formula & symmetry & functional & result \\
\hline
tetragonal FeTe & P4/nmm & B3LYP & formation energy -0.34 eV per atom \\
BaZnF4 & Cmc21 & r2SCAN & isotropic shear modulus 27.3 GPa; isotropic Young's modulus 71.4 GPa; isotropic Poisson's ratio 0.307; elastic constant C11 139 GPa; elastic constant C12 44.6 GPa; elastic constant C13 67.3 GPa \\